Task: estimate the HSE06//r2SCAN+rVV10 result for the removal of one surface atom as ZnCl2(g) on amorphous InGaZnO4 with 6.0 oxygen atoms per nm² of its clean surface exchanged for chlorine at 2 Cl per O (cell area 1.16 nm²) (remark: not checked against measurements; a rebuilt layer, which a real surface needn't reach; an upper bound; one patch of a glass that a learned potential made).
Answer: E_rem, lowest value among the sites found, any ligands sourced from the surface 1.12 eV